Calculated properties

Crystal	Symmetry	Functional	Heat of formation [eV per atom]	experimental value
Ni2B	I4/mcm	BEEF-vdW	-0.3	formation enthalpy -63.8 kJ/mol (tetragonal, 298 K)